DFT results

* bare Rh(111) slab, surface Rh atom (bonded to 9 Rh, and to 2 C of the adsorbate; 0.2 Å above the adsorbate-free surface's top heavy atom) beside intact adsorbed acetylacetone (enol), adsorbate coverage of 1.01 per nm²: PBEsol ΔSCF on r2SCAN+rVV10 geometries (remark: its lab check passed, but had no case like this) binding energy of the Rh 3d5/2 photoemission line (zero at the Fermi level, calibrated using one measured line) 307.16 eV, Rh 3d5/2 relative binding energy (substrate line set to zero) -0.06 eV